Computed values

amorphous 2:1:3 indium-gallium-zinc oxide, O atom (bonded to 3 In and 1 Zn at 2.01 to 2.36 Å), pristine, quenched model 1
functional: r2SCAN
remark: such values missed their lab check; a learned potential made the glass
quadrupole coupling C_Q of ¹⁷O: 2.00 MHz
field-gradient asymmetry η: 0.21

a-InGaZnO$_{4}$ (low density, 5.24 g/cc), O atom (bonded to 1 In and 2 Ga at 1.87 to 2.20 Å), pristine, quenched model 5
functional: HSE06 on r²SCAN geometries
remark: such values missed their lab check; a learned potential made the glass
quadrupole coupling C_Q of ¹⁷O: 6.88 MHz

amorphous 3:1:2 indium-gallium-zinc oxide, O atom (bonded to 1 In and 2 Ga; 2.78 Å from the defect) at an O vacancy holding one H (charge -1; as H on metal; the missing O was bonded to 2 In and 1 Ga; nearest metals Ga at 1.8 Å, In at 2.2 Å, In at 2.4 Å, Ga at 3.4 Å and Zn at 3.5 Å)
functional: r2SCAN
remark: such values missed their lab check; a learned potential made the glass; it may ionize in a larger cell; metals trap two of the electrons, and in HSE06 such forms are almost never as stable as charge +1
quadrupole coupling C_Q of ¹⁷O: 4.42 MHz
field-gradient asymmetry η: 0.25

amorphous InGaO_x (In/Ga = 2/1), O atom (bonded to 4 In; 3.41 Å from the defect) at an O vacancy (charge 0; the missing O was bonded to 2 In and 1 Ga; nearest metals In at 1.5 Å, In at 1.8 Å, Ga at 1.9 Å, Ga at 3.5 Å and In at 3.6 Å)
functional: HSE06 on r²SCAN geometries
remark: such values missed their lab check; a learned potential made the glass
quadrupole coupling C_Q of ¹⁷O: 2.48 MHz

amorphous InZnO_x (In/Zn = 2/1), O atom (bonded to 2 In and 2 Zn; 3.46 Å from the defect) at interstitial H (charge -1; as a hydroxyl; nearest metals Zn at 2.2 Å, In at 2.6 Å, Zn at 2.9 Å, In at 3.1 Å and In at 3.1 Å)
functional: r2SCAN
remark: such values missed their lab check; a learned potential made the glass; the structure isn't a minimum in HSE06; it may ionize in a larger cell; metals trap two of the electrons, and in HSE06 such forms are almost never as stable as charge +1; includes a lasting rearrangement of the glass
quadrupole coupling C_Q of ¹⁷O: -2.75 MHz
field-gradient asymmetry η: 0.62

amorphous In-Ga-Zn oxide (In:Ga:Zn = 2:1:1), O atom (bonded to 1 In, 1 Ga and 1 Zn; to 1 In, 1 Ga and 2 Zn without the defect; 3.92 Å from the defect) at an O vacancy holding two H (charge +2; as one H on metal and a hydroxyl; the missing O was bonded to 3 In; nearest metals In at 1.9 Å, In at 2.1 Å, In at 2.3 Å, In at 3.1 Å and Ga at 3.3 Å)
functional: LAK on r²SCAN geometries
remark: such values missed their lab check; a learned potential made the glass
quadrupole coupling C_Q of ¹⁷O: 4.53 MHz

amorphous In-Ga-Zn oxide (In:Ga:Zn = 2:2:1), O atom (bonded to 1 In and 2 Ga; 3.89 Å from the defect) at interstitial H (charge +1; as a hydroxyl; nearest metals Ga at 2.4 Å, In at 2.5 Å, Ga at 2.7 Å, Ga at 2.8 Å and In at 3.2 Å)
functional: LAK on r²SCAN geometries
remark: such values missed their lab check; a learned potential made the glass
quadrupole coupling C_Q of ¹⁷O: 4.13 MHz

amorphous Ga2O3, O atom (bonded to 4 Ga; to 3 Ga without the defect; 2.80 Å from the defect) at interstitial H (charge +1; as a hydroxyl; nearest metals Ga at 2.4 Å, Ga at 2.5 Å, Ga at 2.5 Å, Ga at 2.7 Å and Ga at 2.8 Å)
functional: r2SCAN
remark: such values missed their lab check; a learned potential made the glass
quadrupole coupling C_Q of ¹⁷O: -4.11 MHz
field-gradient asymmetry η: 0.52

amorphous InZnO_x (In/Zn = 1/3), O atom (bonded to 3 Zn; 3.31 Å from the defect) at an O vacancy (charge +2; the missing O was bonded to 4 Zn; nearest metals Zn at 2.4 Å, Zn at 2.5 Å, Zn at 2.5 Å, Zn at 2.6 Å and Zn at 2.8 Å)
functional: LAK on r²SCAN geometries
remark: such values missed their lab check; a learned potential made the glass; the sign means little, as η is near 1
quadrupole coupling C_Q of ¹⁷O: -4.22 MHz

amorphous In-Ga-Zn oxide (In:Ga:Zn = 1:1:4), O atom (bonded to 1 In and 3 Zn; 4.00 Å from the defect) at interstitial H (charge +1; as a hydroxyl; nearest metals Zn at 2.5 Å, Zn at 2.5 Å, Zn at 2.6 Å, Zn at 2.7 Å and Ga at 3.2 Å)
functional: r2SCAN
remark: such values missed their lab check; a learned potential made the glass
quadrupole coupling C_Q of ¹⁷O: -2.71 MHz
field-gradient asymmetry η: 0.14

amorphous 4:2:3 indium-gallium-zinc oxide, O atom (bonded to 3 In and 1 Ga; 3.06 Å from the defect) at an O vacancy (charge 0; the missing O was bonded to 2 In and 1 Ga; nearest metals Ga at 1.6 Å, In at 1.8 Å, In at 1.9 Å, In at 3.1 Å and Ga at 3.3 Å)
functional: LAK on r²SCAN geometries
remark: such values missed their lab check; a learned potential made the glass
quadrupole coupling C_Q of ¹⁷O: -2.83 MHz

amorphous In-Zn oxide (In:Zn = 1:1), O atom (bonded to 1 In and 3 Zn; 2.78 Å from the defect) at an O vacancy holding one H (charge -1; as H on metal; the missing O was bonded to 3 In and 1 Zn; nearest metals In at 1.7 Å, In at 2.3 Å, In at 2.5 Å, In at 2.5 Å and Zn at 3.5 Å)
functional: LAK on r²SCAN geometries
remark: such values missed their lab check; a learned potential made the glass; it may ionize in a larger cell; metals trap two of the electrons, and in HSE06 such forms are almost never as stable as charge +1
quadrupole coupling C_Q of ¹⁷O: -1.63 MHz

amorphous InGaO_x (In/Ga = 1/5), O atom (bonded to 3 Ga; 2.86 Å from the defect) at an O vacancy holding one H (charge +1; as H on metal; the missing O was bonded to 3 Ga; nearest metals Ga at 1.8 Å, Ga at 1.8 Å, Ga at 2.2 Å, Ga at 3.5 Å and Ga at 3.9 Å)
functional: HSE06 on r²SCAN geometries
remark: such values missed their lab check; a learned potential made the glass
quadrupole coupling C_Q of ¹⁷O: 5.11 MHz

amorphous In-Ga oxide (In:Ga = 3:1), O atom (bonded to 4 In; 3.00 Å from the defect) at interstitial H (charge +1; as a hydroxyl; nearest metals In at 2.5 Å, In at 2.7 Å, In at 2.7 Å, Ga at 2.8 Å and Ga at 2.9 Å)
functional: HSE06 on r²SCAN geometries
remark: such values missed their lab check; a learned potential made the glass; includes a lasting rearrangement of the glass; the sign means little, as η is near 1
quadrupole coupling C_Q of ¹⁷O: 3.42 MHz

amorphous Ga-Zn oxide (Ga:Zn = 1:2), O atom (bonded to 4 Zn; 3.57 Å from the defect) at interstitial H (charge -1; as a hydroxyl; nearest metals Zn at 2.4 Å, Ga at 2.5 Å, Zn at 2.5 Å, Zn at 2.5 Å and Ga at 3.0 Å)
functional: r2SCAN
remark: such values missed their lab check; a learned potential made the glass; metals trap two of the electrons, and in HSE06 such forms are almost never as stable as charge +1
quadrupole coupling C_Q of ¹⁷O: 4.82 MHz
field-gradient asymmetry η: 0.30

amorphous 1:1:2 indium-gallium-zinc oxide, O atom (bonded to 2 In and 2 Zn at 2.03 to 2.20 Å), pristine, quenched model 4
functional: r²SCAN with semicore states
remark: such values missed their lab check; a learned potential made the glass; the sign means little, as η is near 1
quadrupole coupling C_Q of ¹⁷O: -1.68 MHz

amorphous 3:2:1 indium-gallium-zinc oxide, O atom (bonded to 3 In and 1 Ga; 3.14 Å from the defect) at interstitial H (charge +1; as a hydroxyl; nearest metals In at 2.5 Å, In at 2.7 Å, In at 2.7 Å, In at 2.9 Å and Ga at 2.9 Å)
functional: r2SCAN
remark: such values missed their lab check; a learned potential made the glass
quadrupole coupling C_Q of ¹⁷O: -2.80 MHz
field-gradient asymmetry η: 0.30

amorphous In-Ga-Zn oxide (In:Ga:Zn = 1:3:2), O atom (neighbours Zn at 1.98 Å (which has 4 O), Ga at 2.04 Å (5 O), In at 2.20 Å (5 O), Zn at 2.20 Å (5 O); 2.57 Å from the defect) at interstitial H (charge -1; as H on metal; nearest metals Zn at 1.8 Å, In at 1.8 Å, Ga at 2.6 Å, Zn at 2.9 Å and Zn at 3.0 Å)
functional: HSE06 on r²SCAN geometries
remark: such values missed their lab check; a learned potential made the glass; usually not the lowest form at this charge
quadrupole coupling C_Q of ¹⁷O: -2.26 MHz
field-gradient asymmetry η: 0.81

amorphous GaZnO_x (Ga/Zn = 1/5), O atom (bonded to 4 Zn; 3.15 Å from the defect) at an O vacancy holding one H (charge -1; as H on metal; the missing O was bonded to 1 Ga and 2 Zn; nearest metals Zn at 1.8 Å, Zn at 2.1 Å, Zn at 2.7 Å, Zn at 2.7 Å and Ga at 2.9 Å)
functional: LAK on r²SCAN geometries
remark: such values missed their lab check; a learned potential made the glass; metals trap two of the electrons, and in HSE06 such forms are almost never as stable as charge +1; the sign means little, as η is near 1
quadrupole coupling C_Q of ¹⁷O: 1.68 MHz

amorphous 1:4:1 indium-gallium-zinc oxide, O atom (bonded to 1 In, 1 Ga and 2 Zn at 1.86 to 2.20 Å), pristine, quenched model 2
functional: r²SCAN with semicore states
remark: such values missed their lab check; a learned potential made the glass
quadrupole coupling C_Q of ¹⁷O: -3.06 MHz

amorphous 2:1:2 indium-gallium-zinc oxide, O atom (bonded to 3 In and 1 Ga; to 1 In, 1 Ga and 1 Zn without the defect; 2.55 Å from the defect) at interstitial H (charge -1; as H on metal; nearest metals Zn at 1.6 Å, Ga at 1.8 Å, In at 3.0 Å, Zn at 3.5 Å and In at 3.5 Å)
functional: LAK on r²SCAN geometries
remark: such values missed their lab check; a learned potential made the glass; usually not the lowest form at this charge; includes a lasting rearrangement of the glass
quadrupole coupling C_Q of ¹⁷O: -2.84 MHz

amorphous In-Ga-Zn oxide (In:Ga:Zn = 10:1:1), O atom (bonded to 3 In and 1 Zn at 1.89 to 2.23 Å), defect-free, quenched sample 2
functional: r2SCAN
remark: such values missed their lab check; a learned potential made the glass
quadrupole coupling C_Q of ¹⁷O: 1.05 MHz
field-gradient asymmetry η: 0.74

amorphous 4:1:1 indium-gallium-zinc oxide, O atom (bonded to 1 In, 2 Ga and 1 Zn at 1.83 to 2.39 Å), pristine, quenched model 1
functional: r2SCAN
remark: such values missed their lab check; a learned potential made the glass
quadrupole coupling C_Q of ¹⁷O: -3.74 MHz
field-gradient asymmetry η: 0.52

amorphous In-Ga-Zn oxide (In:Ga:Zn = 1:2:1), O atom (bonded to 1 In, 1 Ga and 1 Zn; 3.81 Å from the defect) at an O vacancy holding two H (charge 0; as two H on metals; the missing O was bonded to 1 In, 2 Ga and 1 Zn; nearest metals Ga at 1.8 Å, Ga at 2.1 Å, In at 2.1 Å, Zn at 2.6 Å and Zn at 3.6 Å)
functional: HSE06 on r²SCAN geometries
remark: such values missed their lab check; a learned potential made the glass; the sign means little, as η is near 1
quadrupole coupling C_Q of ¹⁷O: 4.38 MHz